First-principles data

high quartz (silica), (10-10) biaxial strain, ε = -0.8%
functional: DFT (PBE)
mean electron mass: 0.52 m_e
experiment: SiO2 (amorphous): electron mass = 0.5 m_e (film, tunnelling effective mass, thermally grown thin oxide, Fowler-Nordheim tunnelling)